Simulation summary

trigonal Ba₉Bi₃N₂ (P-3m1)
functional: r2SCAN+rVV10
cell volume per atom: 36 Å3/atom

tetragonal BaPdIn₅ (P4/mmm)
functional: r2SCAN meta-GGA
cell volume per atom: 27 Å3/atom